Calculated properties

Sc3RhS6 [C2/c] | G₀W₀@r²SCAN | theoretical direct–fundamental quasiparticle gap difference (G₀W₀, electron–hole interaction neglected): 0.03 eV